Pd5PbAs (space group P4/mmm), -0.8% biaxial strain in the (001) plane by PET-MAD-S 1.6 (machine-learned potential) → volume 16.6 Å³/atom
ordered Ga0.8Al0.2P (space group R3m) by GFN1-xTB (tight binding) → volume 22.3 Å³/atom
In3Al2P3As2 (space group R3m) by r²SCAN → lattice constant a 4.106 Å, lattice constant c 50.46 Å, density 4.335 g/cm³, mean distance to the nearest neighbour 2.483 Å, shortest distance from P to its first shell of neighbours 2.357 Å, longest distance from P to its first shell of neighbours 2.570 Å
CsPbSiO3F (space group P-6m2) by SevenNet-0+D3(BJ) (machine-learned potential) → volume 20.6 Å³/atom
4H-zinc sulphide (space group P6_3mc), +1% biaxial strain in the (11-20) plane by GW (G0W0@r2SCAN) → calculated smallest direct gap 3.406 eV, median energy of the optical transitions 7.628 eV [observed: unstrained ZnS (4H, P63mc): band gap 3.85 eV]
CaCuZnGe2 (space group I-4m2) by r²SCAN → elastic constant C33 166.5 GPa, elastic constant C44 49.01 GPa, Poisson's ratio (Hill average) 0.241, longitudinal speed of sound in a polycrystal 4.981 km/s, transverse speed of sound in a polycrystal 2.909 km/s, elastic Debye temperature 366.6 K
Te2SeSO8 (space group Cm), -1.6% uniaxial strain along [100] by mBEEF → electron effective mass 0.59 m_e
Ti3VS3Se5 (space group P3m1) by r2SCAN+D3(BJ) → density of states within about 0.4 eV of the Fermi level 0.345 states/eV per atom, spin polarisation near the Fermi level 10.20 %, largest spin moment on one atom 1.168 μB
Rh7Ni2 (space group P-31m) by r2SCAN+rVV10 → density of states within about 0.2 eV of the Fermi level 1.290 states/eV per atom, spin polarisation near the Fermi level 6.40 %, largest spin moment on one atom 0.914 μB
C38H52N2Se2 (space group P-1) by HSE06+D3 → density 1.404 g/cm³, mean distance to the nearest neighbour 1.137 Å, lattice constant a 5.857 Å, lattice constant b 11.59 Å, lattice constant c 12.37 Å, mean distance from the Se site to its 2 nearest neighbours 1.872 Å
ordered CdPbSe1.5Te0.5 (space group P3m1) by WC → onset of strong absorption (10 per μm) 1.661 eV, reflectance at 589 nm 31.36 %, refractive index at 589 nm 3.206, extinction coefficient at 589 nm 0.997, refractive index at 193 nm 1.296, extinction coefficient at 193 nm 1.843
Y2Sn3 (space group Cmcm) by r²SCAN → calculated band gap 0.00 eV
NaRhS2 (space group R3m) by PET-OMAD-S (machine-learned potential) → bulk modulus 58 GPa
TlRbSn2O3 (space group R-3m) by r²SCAN → hole mass (harmonic mean over directions) 0.289 m_e, median energy of the optical transitions 4.326 eV
AlB2 (aluminum diboride) (space group P6/mmm), +3% uniaxial strain along [11-20], other dimensions held by HSE → calculated band gap 0.00 eV
Zr3Te2Se (space group R32) by M06-SX → volume 22.6 Å³/atom